Computed values

| Crystal | Space group | Method | Result |
|---|---|---|---|
| Ni₂Pd₃Pt₂ | C2/m, no. 12 | r2SCAN | N_3d(EF) of Ni in states/(eV·Ni atom) 0.82; N_4d(EF) of Pd in states/(eV·Pd atom) 0.68; N_5d(EF) of Pt in states/(eV·Pt atom) 0.72 |
| La₂Au₃SnGe₄ | P4̄m2, no. 115 | r2SCAN | N_5d(EF) of La in states/(eV·La atom) 0.36; N_4f(EF) of La in states/(eV·La atom) 0.18; N_5d(EF) of Au in states/(eV·Au atom) 0.13; N_5s(EF) of Sn in states/(eV·Sn atom) 0.079; N_5p(EF) of Sn in states/(eV·Sn atom) 0.21; N_4s(EF) of Ge in states/(eV·Ge atom) 0.066 |
| Zr2Ag | I4/mmm | r2SCAN | N_4d(EF) of Zr in states/(eV·Zr atom) 0.53; N_4d(EF) of Ag in states/(eV·Ag atom) 0.036 |
| MnIrSb₆ | C2/m, no. 12 | r²SCAN+rVV10 | N_3d(EF) of Mn in states/(eV·Mn atom) 0.82; N_5d(EF) of Ir in states/(eV·Ir atom) 0.21; N_5s(EF) of Sb in states/(eV·Sb atom) 0.042; N_5p(EF) of Sb in states/(eV·Sb atom) 0.20 |
| NbRh₂Pd₂ | Cmcm, no. 63 | r2SCAN | N_4d(EF) of Nb in states/(eV·Nb atom) 0.33; N_4d(EF) of Rh in states/(eV·Rh atom) 0.94; N_4d(EF) of Pd in states/(eV·Pd atom) 0.57 |
| Ca₂RhGa₃ | R3̄m, no. 166 | r2SCAN | N_3d(EF) of Ca in states/(eV·Ca atom) 0.28; N_4d(EF) of Rh in states/(eV·Rh atom) 0.51; N_4s(EF) of Ga in states/(eV·Ga atom) 0.039; N_4p(EF) of Ga in states/(eV·Ga atom) 0.35 |
| Cr₃Ni₂Rh₃ | Immm, no. 71 | r2SCAN | N_3d(EF) of Cr in states/(eV·Cr atom) 0.95; N_3d(EF) of Ni in states/(eV·Ni atom) 0.83; N_4d(EF) of Rh in states/(eV·Rh atom) 0.68 |
| V₄AlC₂P | P6̄m2, no. 187 | r2SCAN | N_3d(EF) of V in states/(eV·V atom) 0.77; N_3p(EF) of Al in states/(eV·Al atom) 0.079; N_2p(EF) of C in states/(eV·C atom) 0.025; N_3p(EF) of P in states/(eV·P atom) 0.041 |
| NiCuAs | P4/nmm, no. 129 | r2SCAN | N_3d(EF) of Ni in states/(eV·Ni atom) 0.90; N_3d(EF) of Cu in states/(eV·Cu atom) 0.19; N_4s(EF) of As in states/(eV·As atom) 0.054; N_4p(EF) of As in states/(eV·As atom) 0.55 |
| Y₃Zr₄ | P6₃/m, no. 176 | r2SCAN | N_4d(EF) of Y in states/(eV·Y atom) 1.01; N_4d(EF) of Zr in states/(eV·Zr atom) 1.14 |
| Sr₂Pd₄In₅ | Fmmm, no. 69 | r2SCAN | N_4d(EF) of Sr in states/(eV·Sr atom) 0.52; N_4d(EF) of Pd in states/(eV·Pd atom) 0.23; N_5s(EF) of In in states/(eV·In atom) 0.054; N_5p(EF) of In in states/(eV·In atom) 0.62 |
| Ba4Ru3O10 | I4/mmm | r2SCAN | N_5d(EF) of Ba in states/(eV·Ba atom) 0.026; N_4d(EF) of Ru in states/(eV·Ru atom) 0.73; N_2p(EF) of O in states/(eV·O atom) 0.091 |